{"formula": "gas-phase protonolysis Sn(N(CH3)2)4 + HI → Sn(N(CH3)2)3I + HN(CH3)2", "xc": "ωB97X-D3(BJ)", "Sn–I internuclear separation for the new bond in the first-listed product [Å]": 2.67, "BO_Mayer(Sn–I) of the new bond in product 1": 0.97, "Hirshfeld charge of Sn in the first product [e]": 0.58, "length of the newly formed H–N bond in the second product [Å]": 1.01, "Mayer bond order (MBO) of the newly formed H–N bond in the second product": 0.98}